Calculated properties

- free monolayer of h-BN, one impact of a neutral 5 eV F atom, incident along the normal, on a line that passes 0.71 Å from B at the top and 0.73 Å from N at the top, slab at 0 K, depths below the host's highest atom, negative above it: r²SCAN molecular dynamics (remark: one trajectory, not a mean) slab kinetic energy at 115 fs 3.22 eV, slab kinetic energy at 156.8 fs 2.63 eV, slab kinetic energy at 198.7 fs 3.10 eV
- Si(100)-2×1 fully covered by F-Si-Si-F dimers, one impact of a neutral 75 eV Ar atom, along the surface normal, aimed 0.1 Å off the outermost atom (F), line of flight 0.11 Å from F located 1.5 Å above the top and 0.60 Å from Si at the top, substrate at 0 K, depths positive below the host's highest atom, negative above: r²SCAN molecular dynamics (remark: one trajectory, not a mean) slab kinetic energy at 0.7 fs 0.00 eV, slab kinetic energy at 4.1 fs 0.00 eV, slab kinetic energy at 7.5 fs 0.03 eV, slab kinetic energy at 11.1 fs 1.61 eV, slab kinetic energy at 14.5 fs 16.18 eV, slab kinetic energy at 16.4 fs 28.74 eV